Calculations on palladium-site platinum in SrPdZnGe2 [I-4m2] (1 in 5) with HSE06 hybrid DFT (remark: doubtful: it includes the strain energy of another functional's geometry) yield a substitution energy of -0.10 eV.
Calculations on a (010)-oriented Y6N5F surface [C2/m] (5.2 Å film) with DFT (PBEsol) yield a N(E) within ~0.2 eV of EF of 0.694 states/eV per atom.